First-principles data

r2SCAN meta-GGA run on low-density a-InGaZnO₄ (ρ = 5.24 g/cm³), Ga atom (bonded to 4 O; 3.17 Å from the defect) at an O vacancy holding one H (charge +1; as H on metal; the missing O was bonded to 2 In and 1 Zn; nearest metals In at 2.0 Å, In at 2.1 Å, Zn at 2.2 Å, Zn at 3.1 Å and Ga at 3.2 Å) (remark: not checked against measurements; a learned potential made the glass; without the cell's charged background, about 0.2 eV higher per unit of positive charge; with the core hole its sign may differ) finished: initial-state chemical shift of the Ga 1s binding energy from its mean in the defect-free film = 0.06 eV, initial-state Ga 1s core-level shift (CLS) from the same atom's binding energy in the pristine structure = 0.15 eV
r2SCAN meta-GGA run on amorphous Ga₂O₃, Ga atom (neighbours O at 1.78, 1.84, 1.85 and 1.86 Å; nearest metal Ga at 2.80 Å; 2.35 Å from the defect) at an O vacancy (charge +2; the missing O was bonded to 3 Ga; nearest metals Ga at 2.2 Å, Ga at 2.4 Å, Ga at 2.7 Å, Ga at 3.4 Å and Ga at 3.5 Å) (remark: not checked against measurements; a learned potential made the glass; without the cell's charged background, about 0.2 eV higher per unit of positive charge; with the core hole its sign may differ) finished: initial-state chemical shift of the Ga 1s binding energy from its mean in the defect-free film = 0.11 eV, initial-state Ga 1s core-level shift (CLS) from the same atom's binding energy in the pristine structure = 0.23 eV